DFT results

formula  symmetry  method  remark  formation energy per atom [eV atom⁻¹]
Al4BGaN6  Cm  LDA  doubtful: it includes the strain energy of another functional's geometry  -1.41
Cd4Se4SnTe  R3m  rVV10  -  -0.44
MnSn2Te4  C2/m  HSE06  doubtful: it relaxed to a cell whose proportions differ from the given one's by over 8%  -0.32
N2Ti3W  Imma  PBEsol  -  -1.18
InSSeY  R3m  SevenNet-0 (machine-learned potential)  -  -1.37
Co4NbNi  F-43m  PBEsol  -  -0.08
AlS4W  Cmmm  MACE-MPA-0 (machine-learned potential)  -  -0.56
CoW  Pmma  PET-OMat-S (machine-learned potential)  -  0.05